Computed values

AgGaHg2Te4 [Cm] by HSE06+D3 => volume 31.4 Å³ per atom
hexagonal PtSn by r2SCAN => width of the hyperbolic range of photon energy 0.37 eV, chroma C* 3, lightness L* 80, redness a* 3, yellowness b* -1, least plasma energy over polarisations 5.89 eV
LiAl(CN2)2 [C2/m] by HSE06 => calculated band gap 4.57 eV
Cl7Hf2 [C2] by r2SCAN => electronic permittivity 3.71
Cl4FGa2Sc [P4/mmm] by an independent-particle absorption spectrum (r2SCAN+rVV10, shifted to HSE06's gap) => birefringence at 589 nm 0.036, refractive index at 589 nm 2.10, calculated height of the onset of absorption above the band gap 0.12 eV
CeRh6Si4 [P-6m2] by time-dependent LDA => main peak of electron energy loss by TDDFT 25.6 eV
H8LuRu3 [Pm-3m] by r2SCAN => net moment 0.00 μB per atom
P2S6Sn [R3] by r2SCAN+rVV10, averaged at 300 K => mean hole mass 1.169 mₑ
LiMg2N4Tc [Pnma] by r2SCAN with independent particles and HSE06's gap, at long wavelengths => long-wave birefringence by independent particles 0.044, long-wave refractive index by independent particles 2.39
AsSbTe3 [P-3m1] by r2SCAN, averaged at 300 K => mean hole mass 0.36 mₑ
GaLiMg [P-62m] by PBEsol => net moment 0.00 μB per atom
CdMg2Pb2Pd5 [R3m] by r2SCAN => energy of formation -0.46 eV per atom
F2O2RbW [P4/mmm] by r2SCAN+rVV10 => volume 15.7 Å³ per atom
HLi3Mo2N4 [R-3m] by a learned potential, on a structure that the potential relaxed and DFT didn't => volume by a learned potential, on a structure that it relaxed and DFT didn't 9.14 Å³ per atom, formation energy by a learned potential, on a structure that it relaxed and DFT didn't -0.495 eV per atom, energy above rivals by a learned potential, on a structure that it relaxed and DFT didn't 119 meV per atom
BiGeO6Sb [P312] by r2SCAN => static permittivity 24.6
Mg2Pt2Sr [I4/mmm] by r2SCAN => width of the hyperbolic range of photon energy 0.00 eV, chroma C* 3, lightness L* 76, redness a* -2, yellowness b* 0.00, least plasma energy over polarisations 4.18 eV
F2O3SnW [P1] by r2SCAN => energy of formation -2.30 eV per atom
Ba3Lu2MoO9 [P-3m1] by r2SCAN => net moment 0.00 μB per atom
AgBr6Cs2Hg [I4/mmm] by r2SCAN+rVV10 => density 5.31 g/cm³, energy above competing phases 12 meV/atom, cohesive energy 2.57 eV/atom, states at Fermi level 0.31 per eV per atom
GaIrTh [P-62m] by r2SCAN => phonon-limited resistivity at 300 K along the best direction in r2SCAN 40.70 μΩ cm, ratio of the highest to the lowest resistivity by direction in r2SCAN 1.51, phonon-limited resistivity at 77 K by Ziman's formula in r2SCAN 10.61 μΩ cm, rise of the phonon-limited resistivity with temperature at 300 K in r2SCAN 0.35 % per K, Drude lifetime of the electrons at 300 K 8.8 fs, plasma energy in r2SCAN 3.25 eV
PbS4Sb2 [R-3m] by r2SCAN+rVV10 => density-of-states mass of the electrons 0.56 mₑ, electron mass in the lightest direction 0.18 mₑ, electron mass in the heaviest direction 30.2 mₑ, electrons' distance to the next band at their edge 0.97 eV, density-of-states mass of the holes 1.04 mₑ, hole mass in the lightest direction 0.75 mₑ
PbZrO3 [Pbam] by r2SCAN, averaged at 300 K => mean hole mass 0.87 mₑ
HgZn2 [Cmmm] by r2SCAN => net moment 0.00 μB per atom
AlBaSn [P-6m2] by r2SCAN => density 4.80 g/cm³, cohesive energy 3.53 eV/atom, states at Fermi level 0.515 per eV per atom
Ca3O6W [R3] by PBEsol, of the electrons alone, at long wavelengths => refractive index 2.055, birefringence 0.022
NiPtCuAl [P4/nmm] by r2SCAN => resistivity at 300 K 5.8 μΩ cm
Ta2Te [P4/nmm] by r2SCAN+rVV10, from the optical spectrum => plasma energy of the free electrons 2.38 eV
Br3Cl3Li4Na2 [P1] by r2SCAN => electronic permittivity 2.43, lowest optical vibration at Γ 54 cm⁻¹, highest vibration at Γ, with the longitudinal shift 409 cm⁻¹, mean frequency of the polar vibrations 142 cm⁻¹
LiPdAlSi [F-43m] by r2SCAN => net moment 0.00 μB per atom
B3Ba2ClS6 [R32] by HSE06 (remark: without LO-TO splitting) => top optical phonon 956 cm⁻¹
K4TiWP4 [I222] by HSE06 => calculated band gap 0.94 eV
CsTaTe3 [P63/mmc] by r2SCAN+rVV10 => energy of formation -0.74 eV per atom